Computed values

- α-quartz silica in P3_221, vanadium at the Si position, charge -1, spin 1, about C2 symmetry, nucleus: O with 1 Si at 1.58 Å and 1 V at 1.86 Å, 1.86 Å from the atom with the most spin, mean of 4 alike: r2SCAN on HSE06 geometries ¹⁷O quadrupolar coupling constant C_Q -2.95 MHz, Voronoi spin population of the atom 0.042 electrons
- monoclinic HfO2 in P21/c, Mo on Hf's site, charge -3, spin 1/2, about C1 symmetry, nucleus: O with 2 Hf at 1.95 to 1.99 Å and 1 Mo at 2.04 Å, 2.04 Å from the atom with the most spin: r2SCAN on HSE06 geometries (remark: this charge is never the stable one) ¹⁷O quadrupolar coupling constant C_Q -2.41 MHz, Voronoi spin population of the atom 0.053 electrons